According to DFT (r2SCAN), ZrCuP in P4/nmm has a perceptual lightness L* of 75, an a* coordinate in CIELAB color space of 1, a CIELAB yellow-blue coordinate b* of 3 and a C* of 3.
At the DFT (r2SCAN) level, La$_{2}$YPt$_{2}$AgIn$_{3}$ in #38 shows an In 5p PDOS at E$_{F}$ (states/eV/In atom) of 0.51.
At the r2SCAN+rVV10 level, TlHgSbTe3 in Cmc21 shows an average Bader volume per Tl atom of 30.8 Å^3, an average Bader volume per Hg atom of 24.8 Å^3, an average Bader volume per Sb atom of 25.2 Å^3 and an average Bader volume per Te atom of 37.2 Å^3.
At the r2SCAN+rVV10 level, C$_{17}$H$_{16}$O$_{4}$S$_{2}$ in #15 shows a 3p orbital population per S atom (occupied states) of 1.7 and a centroid of the occupied S 3p PDOS (E$_{VBM}$ = 0) of -7.15 eV.
At the r2SCAN+U level, Fr$_{2}$NiF$_{4}$ in #139 shows an E_above_hull of 9 meV atom⁻¹, a density ρ of 7.02 g/cm3 and a SOC-corrected formation energy of -2.652 eV per atom.
According to DFT (r2SCAN), Ti$_{2}$Ta$_{4}$Ga$_{3}$C$_{3}$ in #15 has a N(E$_{F}$) with SOC of 0.27 per eV per atom.
According to DFT (r2SCAN), Zr2V3Si in P63/mmc has a computed electronic band gap of 0.00 eV.
According to DFT (r2SCAN), Mg$_{3}$Ag$_{5}$ in #65 has a shortest Mg–Ag distance of 2.78 Å and a minimum Ag–Ag interatomic distance of 2.85 Å.
According to r2SCAN+rVV10, Tl$_{4}$SF$_{2}$ in #63 has a formation energy from the elements of -1.19 eV per atom.
According to DFT (r2SCAN), La$_{2}$MgPd$_{3}$Si$_{4}$ in #115 has an unscreened plasma frequency of 4.43 eV, a root mean square (RMS) electron velocity on the Fermi surface of 6.45 ×10⁵ m/s, a ρλ of 16.5 ×10⁻¹⁶ Ω m², a minimum plasma frequency of 2.74 eV, a highest plasma frequency ω$_{p}$ in any direction of 5.07 eV and a resistivity scaling figure of merit ρλ for the best axis of 12.8 ×10⁻¹⁶ Ω m².
According to DFT (r2SCAN), Hf$_{4}$In$_{2}$BN in #164 has an ε$_{2}$^inter(3 eV) of 14 and an ε$_{2}$^inter(5 eV) of 8.0.
At the DFT (r2SCAN) level, Sr2IrCu3Sn4 in P-4m2 shows a computed electronic band gap of 0.00 eV.